When Sr₂CaPd₄Bi₃ intermetallic (space group P4̄m2, tetragonal) is calculated with r2SCAN+rVV10, the unscreened Drude ħω_p is 3.19 eV, the minimum unscreened plasma energy over polarizations is 2.47 eV, the position of the lowest plasmon resonance is 11.17 eV, the negative of the ratio of the real to the imaginary part of the permittivity at 633 nm is 0.03, the solar absorptivity of the opaque material is 50 % and the VLT (10 nm film) is 43 %.
We ran r²SCAN on LuCr₂Si₂ (lutetium chromium silicide) (space group I4/mmm, tetragonal) and found that its reflectance at a wavelength of 450 nm is 40 %, its reflectance at a wavelength of 550 nm is 49 %, its reflectance at a wavelength of 633 nm is 56 % and its reflectance at a wavelength of 650 nm is 55 %.
When K2PtAs2Se6 (space group P-3) is calculated with r2SCAN+rVV10, the energy above the convex hull is 20 meV atom⁻¹, the energy of cohesion is 3.37 eV/atom, the ρ_calc is 5.08 g/cm³ and the ΔHf (incl. SOC) is -0.617 eV/atom.
We ran r2SCAN shifted to the HSE06 gap on YScW₂N₆ (yttrium scandium tungsten nitride) (space group C2/c, monoclinic) and found that its refractive index n along [010] at λ = 589 nm is 2.67, its principal index of refraction at λ = 589 nm with vibration direction 21° from c is 2.73 and its n(589 nm) at 46° from the a axis is 2.80.
We ran r²SCAN on Pd₅AuSn₃ intermetallic (space group P6₃/mcm, hexagonal) and found that its Sn 5p electron count per atom (filled states) is 2.7 and its tin 5p band centre (filled states only, Fermi level at zero) is -3.84 eV.
When SrCrRuP2 (space group I-4m2) is calculated with r²SCAN, the N_4d(EF) of Sr in states/(eV·Sr atom) is 0.19, the N_3d(EF) of Cr in states/(eV·Cr atom) is 0.37, the N_4d(EF) of Ru in states/(eV·Ru atom) is 0.52 and the N_3p(EF) of P in states/(eV·P atom) is 0.18.
We ran r²SCAN on Ba₄CaCu₃O₉ (barium calcium copper oxide) (space group Pm3̄n, cubic) and found that its abs. cross section per particle volume (small sphere in water, 400–700 nm) is 8.1 μm²/μm³ and its abs. cross section per particle volume (small sphere in water, 700–1350 nm) is 21 μm²/μm³.
We ran r²SCAN on Sc₂Au₄Zn₃ intermetallic (space group C2/m, monoclinic) and found that its Sc 3d electron count per atom (filled states) is 2.0, its scandium 3d band centre (filled states only, Fermi level at zero) is -2.52 eV, its Au 5d electron count per atom (filled states) is 9.7, its gold 5d band centre (filled states only, Fermi level at zero) is -5.11 eV, its Zn 3d electron count per atom (filled states) is 10 and its zinc 3d band centre (filled states only, Fermi level at zero) is -7.62 eV.